DFT results

Task: estimate the HSE06 result for monoclinic sodium lanthanum bismuth selenide Na2LaBiSe4 [P2/m, no. 10].
Answer: computed smallest direct gap 2.455 eV